When O on B's site beside a vacancy of N in free-standing monolayer h-BN is calculated with HSE06 hybrid DFT (remark: the same atoms are lower as another defect; such sites, shapes and spins missed their lab check), the μ_spin, net, at charge -1 is 1 μB, the distance from O to the nearest N atom, charge state q = -1 is 1.33 Å, the net atomic charge of O from Bader analysis, charge state -1 is -0.45 e, the μ_spin, net, at charge -2 is 0.0 μB, the distance from O to the nearest N atom, charge state q = -2 is 1.35 Å and the net atomic charge of O from Bader analysis, charge state -2 is -0.73 e.

When a surface Ga atom (bonded to 3 O, and to Cl of the adsorbate; 1.3 Å below the adsorbate-free surface's top heavy atom) beside reacted Si2Cl6 (split into Cl5Si2 (on O) and Cl (on Ga)) on amorphous InGaZnO4 with 6.9 OH per nm² (coverage 0.86 per nm²) is calculated with HSE06 ΔSCF on r2SCAN+rVV10 geometries (remark: its lab check passed, but had no case like this; one small patch, and a learned potential made the glass; the surface is metastable, as it has a lower form; other products may be lower), the Ga 2p3/2 relative binding energy (substrate line set to zero) is 0.76 eV.

We ran harmonic transition-state theory on r2SCAN+rVV10//rev-vdW-DF2 on the reaction Ru(CH2CHCHCH)* → Ru* + CH2CHCHCH* on Ru(10-11) (remark: the same calculation in rev-vdW-DF2 missed its lab check on barriers; the barrier may be too low, as DFT didn't follow the whole path) and found that its 200 °C forward rate constant, log10(k/s⁻¹) is 4.7, its 300 °C forward rate constant, log10(k/s⁻¹) is 6.1, its 400 °C forward rate constant, log10(k/s⁻¹) is 7.1 and its log10 of the backward rate constant in site⁻¹ s⁻¹ at 300 °C and unit coverages is 4.9.

When the Tiᵢ defect in zinc-blende ZnSe is calculated with r2SCAN with HSE06 band edges (remark: a lower state may be missing; less sure for a partly filled d or f shell; a charge may not be stable; an unsure finite-size correction; the host's gap may be too narrow), the (3+/4+) thermodynamic transition level above the valence band edge is 0.17 eV, the (3+/4+) thermodynamic transition level below the conduction band edge is 2.25 eV, the (2+/3+) thermodynamic transition level above the valence band edge is 0.25 eV and the (2+/3+) thermodynamic transition level below the conduction band edge is 2.17 eV.

When the Co_Hf defect in m-HfO₂ (lowest-energy configuration for each charge state) is calculated with r2SCAN meta-GGA (remark: not checked against measurements), the (2−/−) thermodynamic transition level above the valence band edge is 1.79 eV, the dε(-1/-2)/dP, referenced to the VBM is 27 meV/GPa and the pressure coefficient of the depth of the (-1/-2) charge transition level below the conduction band edge is -21 meV/GPa.

When amorphous indium gallium zinc oxide (In:Ga:Zn = 2:2:1 in atomic ratio) with interstitial fluorine (fluoride site in the -1 state, cation–F distances 2.18 Å (In), 2.22 Å (Ga), 2.46 Å (In), EF at the CB edge, vs. ½F₂) is calculated with r2SCAN meta-GGA (remark: a learned potential made the glass; not checked against measurements; one site in one model), the defect formation energy, q = -1 is -3.35 eV.

We ran LAK on r2SCAN geometries on a Zn atom (bonded to 4 O; 3.27 Å from the defect) at interstitial H (charge -1; as a hydroxyl; nearest metals Ga at 2.4 Å, In at 2.7 Å, In at 2.9 Å, Zn at 2.9 Å and In at 3.1 Å) in amorphous In-Ga-Zn-O (In:Ga:Zn = 2:1:1) (remark: such values missed their lab check; a learned potential made the glass; the structure isn't a minimum in HSE06; it may ionize in a larger cell; metals trap two of the electrons, and in HSE06 such forms are almost never as stable as charge +1; includes a lasting rearrangement of the glass) and found that its ⁶⁷Zn NMR quadrupolar coupling parameter C_Q is 25.2 MHz.

We ran harmonic transition-state theory on RPBE//rev-vdW-DF2 on the reaction AlH2(CH3)* → AlH2* + CH3* on Al-terminated Al3Ti(110) and found that its 200 °C forward rate constant, log10(k/s⁻¹) is 6.3, its 300 °C forward rate constant, log10(k/s⁻¹) is 7.4, its 400 °C forward rate constant, log10(k/s⁻¹) is 8.2, its log10 of the backward rate constant in site⁻¹ s⁻¹ at 300 °C and unit coverages is 11.1 and its log10 of the reactive sticking probability at 300 °C is 0.0.

When an In atom (neighbours O at 2.13, 2.13, 2.16, 2.21, 2.21 and 2.42 Å; nearest metal In at 3.16 Å; 4.59 Å from the defect) at an O vacancy (charge +1; the missing O was bonded to 1 In, 1 Ga and 1 Zn; nearest metals Zn at 1.8 Å, In at 1.9 Å, Ga at 2.4 Å, Zn at 3.0 Å and In at 3.3 Å) in amorphous In-Ga-Zn-O (In:Ga:Zn = 2:1:2) is calculated with HSE06 on r2SCAN geometries (remark: not checked against measurements; a learned potential made the glass; this method's Ga and In couplings were 30 to 70% too small in two measured radicals; the isotropic part lacks core polarization; this form is never the stable one in HSE06), the ¹¹⁵In isotropic hyperfine coupling constant is 72.1 MHz, the ¹¹⁵In hyperfine interaction along the principal axis of weakest coupling is 69.9 MHz, the principal hyperfine parameter Aii of ¹¹⁵In (second largest in magnitude) is 70.2 MHz and the ¹¹⁵In HFCC (largest-magnitude principal component) is 76.1 MHz.

When the etch step F2(g) → F (on a further Si and a further Si) + F (on the site's own Si), with the surface's Si-Si and Si-Si parted (the first reaction of F2 near the Si-Si dimer bond of (*O)(*Si)(*SiH)SiH; O inserted in one of its back bonds) on Si(100)-(2×1), with one H on each dimer atom (1.18 nm² cell) is calculated with HSE06-D3(BJ)//r2SCAN+rVV10 (remark: not checked against measurements), the ΔE from the separated reactants to the product is -6.00 eV.

When one He atom in amorphous-phase Nb₂O₅ is calculated with transition-state theory on rev-vdW-DF2 on r2SCAN+rVV10 geometries (remark: not checked against measurements; a learned potential made the glass; uncertain by an order of magnitude or more; a real film may be far more permeable), the log₁₀[P/(mol m⁻¹ s⁻¹ Pa⁻¹)] for the dilute gas at 25 °C, 5-cell median is -23.6, the log₁₀[P/(mol m⁻¹ s⁻¹ Pa⁻¹)] for the dilute gas at 200 °C, 5-cell median is -19.7 and the log₁₀[P/(mol m⁻¹ s⁻¹ Pa⁻¹)] for the dilute gas at 400 °C, 5-cell median is -17.7.

We ran r2SCAN meta-GGA on diffusive transport of nickel along the Σ3[11̄0](111) symmetric tilt GB in tungsten (bcc) (remark: this method missed its lab check) and found that its ΔE_sub of Ni relative to the most stable Ni state there is 0.27 eV and its ΔE_int for Ni (interstitial or interstitialcy, relative to the most stable Ni state there) is 0.00 eV.